CH₃CHI on Rh(111) with 3.0 preadsorbed CH₂CHCH₂ per nm², surface cell area 1.01 nm² / rev-vdW-DF2 (remark: the layer rearranges into a higher form than its reference, and a lower one may exist; an adsorbed state may be short-lived) / shortest C-Rh distance (adsorbate C, surface Rh): 2.01 angstrom / shortest I-Rh distance (adsorbate I, surface Rh): 2.65 angstrom / d(C–H) in the adsorbate: 1.10 angstrom / carbon–carbon bond length in the adsorbate: 1.51 angstrom / d(C–I) in the adsorbate: 2.27 angstrom